{"formula": "clean (110) surface of tungsten", "case": "reaction MoOCl4 → MoOCl3* + Cl* at a full inhibitor layer of bis(dimethylamino)dimethylsilane (bound by SiMe2(NMe2)2 → SiC4H12N* + C2H6N*; 1.3 per nm²), less one molecule per cell,, A = 1.48 nm², P = 10 Pa", "xc": "transition-state theory on rev-vdW-DF2//r²SCAN+rVV10", "remark": "not checked against measurements; an upper limit; with estimated vibrations", "decadic logarithm of the reaction probability per incident molecule at 400 °C": 0.0}
{"formula": "free-standing (010) slab of polar orthorhombic (Pca21) HfO2 with 7 cation layers", "case": "polar axis ∥ c, adsorbate-free", "xc": "r²SCAN on r²SCAN+rVV10 geometries", "remark": "not checked against measurements", "specific surface energy (mean of both faces) [J/m^2]": 2.13, "E − E(bulk monoclinic P21/c) [meV per cation]": 562.0, "ΔE_bulk of the parent phase relative to the m-phase (P21/c) [meV per cation]": 61.7, "abs. face-to-face vacuum-level offset [eV]": 0.21}
{"formula": "clean (110) surface of molybdenum", "case": "reaction nPrCOOH → C4H7O* + O* + H* (in which further bonds part too; nPrCOOH = butanoic acid), 1.12 nm² of surface per supercell", "xc": "r²SCAN+rVV10", "O–H separation at the saddle point for the bond that breaks [angstrom]": 1.24, "lower bound for the imaginary normal-mode frequency of the first-order saddle point [1/cm]": 1383, "ZPE(TS) − ZPE(separated reactants) [eV]": -0.24}
{"formula": "H interstitial (H_i) near the interface, m-HfO2(001) on a-SiO2", "case": "in m-HfO2, 2.3 Å from interface 2, coordinated to 1 O for q = +1 and 2 Hf for q = -1", "xc": "HSE06 hybrid DFT", "remark": "one site in one model; its depth differs with its charge; this method missed its lab check", "effective U for charge state 0 [eV]": -4.19}
{"formula": "gas-phase reaction AsH2(NEtMe) → AsH + HNEtMe", "xc": "ωB97M-V//PBE0-D3(BJ)", "remark": "not checked against measurements; the products need a change of spin", "enthalpy of activation at 298 K (one step) [kJ mol⁻¹]": 175.7, "one-step free-energy barrier, ΔG‡, at T = 298 K and p = 1 bar [kJ mol⁻¹]": 176, "one-step free-energy barrier, ΔG‡, at T = 500 K and p = 1 bar [kJ mol⁻¹]": 176, "one-step free-energy barrier, ΔG‡, at T = 700 K and p = 1 bar [kJ mol⁻¹]": 177}
{"formula": "perovskite cell of 8 SrTiO3 units with co-substitution of 1 Ti by Ga and 1 O by F", "case": "most stable configuration found, fully relaxed, Pm symmetry, pseudocubic a ≤ b ≤ c, clamped single-domain values at 0 K", "xc": "DFT (PBEsol)", "remark": "the same calculation in r2SCAN+rVV10 missed its lab check; a very soft mode makes the permittivity uncertain along one axis; the cell is polar, so this may be a frozen ferroelectric's response; its symmetry isn't settled; omits the quantum motion that keeps real SrTiO3 non-polar", "⟨εs⟩": 235, "εs along a": 287, "static dielectric tensor component εbb": 332, "static permittivity εc": 85.3}
{"formula": "diamond cubic Si", "sg": "Fd-3m", "case": "Cr on Si's site, in its lowest form at each charge", "xc": "HSE06 hybrid DFT", "isotropic elastic dipole in charge state 0 (positive for lattice expansion) [eV]": 3.1}
{"formula": "RuAl(110) (clean surface)", "case": "F atom (bonded to W, and to Al of the surface; F-W 2.05 Å, F-surface Al 1.89 Å; one of 2 alike) of intact adsorbed WF6, adsorbate coverage of 1.00 per nm²", "xc": "r²SCAN ΔSCF on r²SCAN+rVV10 geometries", "remark": "its lab check passed, but had no case like this; partly dissociated, with a bond stretched by over 18%; at best metastable, as a reacted form is lower", "F 1s binding energy (referenced to the Fermi level, calibrated to one measured line) [eV]": 685.05}
{"formula": "loss of one Br atom from adsorbed SiBr4 to the surface, forming SiBr3* and Br*, on Si-terminated TaSi2(10-12)", "xc": "RPBE//rev-vdW-DF2", "remark": "the reactant is unbound in this method, so this means little", "intrinsic activation energy of the surface step, from the adsorbed reactant [eV]": 0.57}
{"formula": "InGaZnO4 in a low-density amorphous state at 4.75 g/cm³", "case": "O atom (bonded to 2 In and 1 Zn at 1.89 to 2.23 Å), quenched structure 6, no defects", "xc": "HSE06 on r²SCAN geometries", "remark": "such values missed their lab check; a learned potential made the glass", "electric quadrupole coupling constant C_Q of the O-17 nucleus [MHz]": 5.23}
{"formula": "amorphous 2:1:1 indium-gallium-zinc oxide", "case": "O atom (bonded to 2 In and 1 Zn; 3.20 Å from the defect) at an O vacancy holding two H (charge +2; as one H on metal and a hydroxyl; the missing O was bonded to 4 In; nearest metals In at 2.0 Å, In at 2.3 Å, In at 2.4 Å, In at 2.7 Å and In at 3.6 Å)", "xc": "r2SCAN meta-GGA", "remark": "not checked against measurements; a learned potential made the glass; without the cell's charged background, about 0.2 eV higher per unit of positive charge; with the core hole its sign may differ", "initial-state contribution to the O 1s binding energy shift from the average over O atoms in the defect-free film [eV]": -0.25, "change in the atom's initial-state O 1s binding energy on introducing the defect [eV]": 0.02}
{"formula": "added In atom in a-Ti37Al27C36", "case": "relaxed from the largest voids, site-averaged", "xc": "r2SCAN meta-GGA", "remark": "this method missed its lab check; a learned potential made the glass; other atoms move most in some hops; single hops understate the barrier to diffusion", "lowest single-hop migration barrier [eV]": 1.27, "solution energy at the transition state of the lowest-barrier hop (bulk In reference) [eV]": 2.45}